Computed values

Task: estimate the r2SCAN meta-GGA result for half-Heusler IrNbSn ((001) in-plane biaxial strain of -0.8%).
Answer: D_calc 11.32 g/cm^3, average nearest-neighbor distance 2.679 Å, minimum distance from Nb to its nearest neighbors 2.679 Å, maximum first-shell Nb–neighbour separation r_max 2.679 Å and strain perpendicular to the (001) plane 0.799 %

Task: estimate the r2SCAN meta-GGA result for MoZnAl2 (I4/mmm).
Answer: D_calc 6.107 g/cm^3, average nearest-neighbor distance 2.660 Å, cell parameter a 3.762 Å, cell parameter along the c axis 8.271 Å and Mo-site bond length averaged over the 12 nearest neighbours 2.750 Å

Q: What does r2SCAN meta-GGA give for rhombohedral Ga3O6Sc (R-3, rhombohedral)?
A: The D_calc is 5.532 g/cm^3, the average nearest-neighbor distance is 1.931 Å, the cell parameter a is 8.520 Å, the cell parameter along the c axis is 10.03 Å and the Ga-site bond length averaged over the 6 nearest neighbours is 2.039 Å.

Q: What does r2SCAN meta-GGA give for monoclinic AuCa2CuGa (Cm, monoclinic)?
A: The D_calc is 6.294 g/cm^3, the average nearest-neighbor distance is 2.765 Å, the mean nearest-neighbour (NN) distance of copper for a coordination number of 10 is 2.921 Å and the mean nearest-neighbour (NN) distance of gold for a coordination number of 10 is 2.946 Å.

Task: estimate the DFT (PBEsol) result for tetragonal Au2Cu2La (I4/mmm, tetragonal).
Answer: D_calc 11.42 g/cm^3, average nearest-neighbor distance 2.682 Å, cell parameter a 4.024 Å, cell parameter along the c axis 11.85 Å and Cu-site bond length averaged over the 8 nearest neighbours 2.704 Å

Q: What does r2SCAN meta-GGA give for tetragonal AgK2O2Rb3Te (P-4m2, tetragonal)?
A: The D_calc is 3.414 g/cm^3, the average nearest-neighbor distance is 2.626 Å, the cell parameter a is 5.526 Å, the cell parameter along the c axis is 9.588 Å, the mean nearest-neighbour (NN) distance of rubidium for a coordination number of 2 is 2.779 Å and the mean nearest-neighbour (NN) distance of potassium for a coordination number of 2 is 2.782 Å.

Task: estimate the r2SCAN meta-GGA result for monoclinic Ag2S2Se2SiZn (C2, monoclinic).
Answer: D_calc 4.933 g/cm^3, average nearest-neighbor distance 2.310 Å, cell parameter a 8.242 Å, cell length b 10.49 Å, cell parameter along the c axis 5.738 Å and angle between the a and c axes of the conventional cell 133.9 deg

Q: What does r2SCAN meta-GGA give for BaSr2CaSeS3 (Pm)?
A: The D_calc is 3.805 g/cm^3, the average nearest-neighbor distance is 3.013 Å, the cell parameter a is 7.488 Å, the cell length b is 4.340 Å, the cell parameter along the c axis is 7.502 Å and the angle between the a and c axes of the conventional cell is 109.1 deg.

Task: estimate the DFT (PBEsol) result for Sn2Pb3Si3 (Cmm2).
Answer: D_calc 6.403 g/cm^3, average nearest-neighbor distance 2.582 Å, cell parameter a 8.709 Å, cell length b 8.842 Å, cell parameter along the c axis 6.354 Å and Pb-site bond length averaged over the 4 nearest neighbours 2.818 Å

Task: estimate the r2SCAN meta-GGA result for monoclinic As3BiHg2Sn2 (C2, monoclinic).
Answer: D_calc 7.296 g/cm^3, average nearest-neighbor distance 2.657 Å, cell parameter a 13.83 Å, cell length b 6.216 Å, cell parameter along the c axis 6.379 Å and angle between the a and c axes of the conventional cell 117.1 deg

Task: estimate the HSE06 hybrid DFT result for monoclinic AlLu2O6Sc (C2/m, monoclinic).
Answer: D_calc 7.763 g/cm^3, average nearest-neighbor distance 1.975 Å, cell parameter a 9.278 Å, cell length b 5.366 Å, cell parameter along the c axis 5.309 Å and angle between the a and c axes of the conventional cell 123.1 deg

Q: What does r2SCAN meta-GGA give for orthorhombic GaNb (Cmcm, orthorhombic)?
A: The D_calc is 8.196 g/cm^3, the average nearest-neighbor distance is 2.540 Å, the cell parameter a is 3.541 Å, the cell length b is 9.929 Å, the cell parameter along the c axis is 3.748 Å and the Ga-site bond length averaged over the 2 nearest neighbours is 2.443 Å.

Q: What does r2SCAN meta-GGA give for orthorhombic CoFeNi (Imm2, orthorhombic)?
A: The D_calc is 8.689 g/cm^3, the average nearest-neighbor distance is 2.459 Å, the cell parameter a is 2.459 Å, the cell length b is 3.571 Å, the cell parameter along the c axis is 7.550 Å and the Fe-site bond length averaged over the 12 nearest neighbours is 2.503 Å.

Q: What does HSE06 hybrid DFT give for hexagonal Cd2HgS3 (P63mc, hexagonal)?
A: The D_calc is 5.625 g/cm^3, the average nearest-neighbor distance is 2.552 Å, the cell parameter a is 4.178 Å, the cell parameter along the c axis is 20.37 Å and the Hg-site bond length averaged over the 4 nearest neighbours is 2.562 Å.

Q: What does r2SCAN meta-GGA give for rock-salt HgS (Fm-3m)?
A: The D_calc is 9.189 g/cm^3, the average nearest-neighbor distance is 2.760 Å, the cell parameter a is 5.520 Å and the Hg-site bond length averaged over the 6 nearest neighbours is 2.760 Å.
As measured, HgS (phase not stated) has a density of 8.09 g/cm³.

Q: What does r2SCAN meta-GGA give for tetragonal AgLi2PS4 (I-42m, tetragonal)?
A: The D_calc is 2.932 g/cm^3, the average nearest-neighbor distance is 2.210 Å, the cell parameter a is 5.592 Å, the cell parameter along the c axis is 10.18 Å and the P-site bond length averaged over the 4 nearest neighbours is 2.055 Å.